Simulation summary

Calculations on the orthorhombic LaRh(010)/tetragonal SrNb4O6(001) interface with r2SCAN+rVV10 yield a work of separation W_sep of 2.76 J m-2, a shortest nearest-neighbour distance across the interface of 2.70 Å and a contact potential difference of -0.0824 eV.

With r2SCAN+rVV10, we obtain for the C15 YPt2(110)/trigonal Mg3Nb6O11(11-20) interface (remark: this method failed a lab check: work of separation) a work of separation W_sep of 2.77 J m-2.

Calculations on Pnma SnS(100) on P42/mnm SnO2(110) with r2SCAN+rVV10 yield a work of separation W_sep of 0.667 J m-2, a shortest nearest-neighbour distance across the interface of 2.11 Å and a dipole potential step across the interface of -1.79 eV.

With r2SCAN+rVV10, we obtain for the body-centered tetragonal In(001)/cubic NbC(100) interface a work of separation W_sep of 1.12 J m-2, a shortest nearest-neighbour distance across the interface of 2.45 Å and a contact potential difference of 0.199 eV.

Calculations on the cubic AgCl(110)/rhombohedral B6P(01-12) interface with r2SCAN+rVV10 yield a work of separation W_sep of 1.61 J m-2, a shortest nearest-neighbour distance across the interface of 1.83 Å and a dipole potential step across the interface of 0.0432 eV.

Calculations on the rock-salt LiI(100)/rock-salt LiH(100) interface with r2SCAN+rVV10 yield a work of separation W_sep of 0.230 J m-2, a shortest nearest-neighbour distance across the interface of 1.97 Å and a dipole potential step across the interface of 0.0615 eV.

Calculations on the cubic SrPd2(111)/hexagonal Ru(0001) interface with r2SCAN+rVV10 yield a work of separation W_sep of 2.76 J m-2, a shortest nearest-neighbour distance across the interface of 2.73 Å and a contact potential difference of -2.15 eV.

With r2SCAN+rVV10, we obtain for the hexagonal perovskite Ba5Ta4O15(0001)/cuprite Cu2O(111) interface a work of separation W_sep of 1.04 J m-2, a shortest nearest-neighbour distance across the interface of 1.89 Å and a dipole potential step across the interface of -2.35 eV.

Calculations on the orthorhombic Sb2S3(100)/tetragonal BiOBr(001) interface with r2SCAN+rVV10 yield a work of separation W_sep of 0.205 J m-2, a shortest nearest-neighbour distance across the interface of 3.48 Å and a dipole potential step across the interface of -0.101 eV.

With r2SCAN+rVV10, we obtain for Immm CsS(101) on R-3m Bi2Te2Se(0001) a work of separation W_sep of 0.207 J m-2, a shortest nearest-neighbour distance across the interface of 3.81 Å and a dipole potential step across the interface of -1.57 eV.

Calculations on the δ-Ni2Si(101)/tetragonal RbAgO(110) interface with r2SCAN+rVV10 (remark: this method failed a lab check: work of separation) yield a work of separation W_sep of 0.862 J m-2.

With r2SCAN+rVV10, we obtain for the cubic Nb3Ge(111)/fcc Cu(111) interface, lattice match 4 a work of separation W_sep of 3.19 J m-2, a shortest nearest-neighbour distance across the interface of 2.46 Å and a contact potential difference of -1.21 eV.